Calculations on ordered Ga0.5Al0.5P0.25As0.75 (space group P3m1) (-1% uniaxial strain along [0001]) with SCAN yield a theoretical E_g (direct) of 1.425 eV.
With DD-RSH-CAM, we obtain for CsSrBiBr6 (space group P-31c) (on the lattice of CsCaBiBr6) a theoretical E_g (direct) of 6.035 eV.
With DFT-PBEsol, we obtain for tetragonal thallium indium ditelluride a theoretical E_g (direct) of 0.396 eV.
With optB86b-vdW, we obtain for ordered In0.2Al0.8P0.4As0.6 (space group I-4m2) a theoretical E_g (direct) of 1.280 eV.
Calculations on NaCuCdS2 (space group P3m1) with DSH yield a theoretical E_g (direct) of 1.888 eV.
Calculations on Li4Sr4Bi3Sb (space group I4mm) (-0.75% uniaxial strain along [100]) with evGW0@r2SCAN yield a theoretical E_g (direct) of 1.386 eV.
Calculations on C10H7F2N3O (space group P-1) with MGGAC yield a theoretical E_g (direct) of 3.918 eV.
With B1WC, we obtain for chalcopyrite copper gallium sulfide (space group I-42d) a theoretical E_g (direct) of 2.024 eV. When CuGaS2 (I-42d) is measured, the band gap is 2.53 eV.
With GW (G₀W₀@HSE06), we obtain for GaInPAs (space group Pmm2) a theoretical E_g (direct) of 1.344 eV.
Calculations on C4H11NO2S (space group Pmn21) with DFT (LDA) yield a theoretical E_g (direct) of 6.472 eV.
With HSE06+D3(BJ), we obtain for TiSn3SSe7 (space group P3m1) (at 2 GPa) a theoretical E_g (direct) of 0.890 eV.
With r2SCAN+rVV10, we obtain for HfTi2SnS8 (space group P3m1) (at 1 GPa) a theoretical E_g (direct) of 0.745 eV.
Calculations on ordered Ga0.8Al0.2P0.4As0.6 (space group Imm2) (-1.2% biaxial strain in the (010) plane) with DFT-HSE06 yield a theoretical E_g (direct) of 1.927 eV and a 50th-percentile optical transition energy of 5.217 eV.
Calculations on ordered In0.875Ga0.125P0.25As0.75 (space group Pmm2) (+2% biaxial strain in the (001) plane, other dimensions held) with DFT-HSE06 yield a theoretical E_g (direct) of 0.387 eV.
With DFT-HSE06, we obtain for BaCa2MgSnSiO8 (space group P3) a theoretical E_g (direct) of 5.018 eV.
With DFT-HSE06, we obtain for Cu2MgSnS3Se (space group Cc) (remark: doubtful) a theoretical E_g (direct) of 0.348 eV.
With DFT-HSE06, we obtain for KTl3I4 (space group Cmmm) a theoretical E_g (direct) of 3.038 eV.
With DFT-HSE06, we obtain for Al2NP (space group R3m) (at 6 GPa) a theoretical E_g (direct) of 0.332 eV.
With evGW0@r2SCAN, we obtain for alpha-cristobalite GeO2 (space group P41212) (-2.4% uniaxial strain along [110], other dimensions held) a theoretical E_g (direct) of 6.692 eV. Experimentally, unstrained GeO2 (rutile, P42/mnm) has a band gap of 4.68 eV.
With DFT-r2SCAN, we obtain for In5GaP5Sb (space group Pmm2) a theoretical E_g (direct) of 0.453 eV.
Calculations on AgCdAlTe3 (space group Cm) (-0.8% biaxial strain in the (001) plane) with GW (G₀W₀@HSE06) yield a theoretical E_g (direct) of 1.642 eV.
Calculations on CdZrSi2O7 (space group C2) with DFT-PBEsol yield a theoretical E_g (direct) of 3.782 eV.
With DFT-r2SCAN, we obtain for Cs2KRhF6 (space group Fm-3m) a theoretical E_g (direct) of 2.707 eV.
Calculations on CaPbAg4Ge2S8 (space group P222) with DFT-HSE06 yield a theoretical E_g (direct) of 1.544 eV.